First-principles data

O4 Si1 Sn1 (space group No. 65), bromine substitutional on oxygen (3-fold site), site fraction 1/16 by LDA (remark: doubtful: it includes the strain energy of another functional's geometry) → substitution energy E$_{sub}$ 5.67 eV
1T-HfTe2 (space group P-3m1), W substituting for Hf, 1 in 9 by r2SCAN+rVV10 → unit cell dimension a 3.910 angstrom, lattice parameter c 6.808 angstrom, average distance from the dopant site to its 6 nearest neighbors 2.796 angstrom, relative change in volume per atom -2.557 %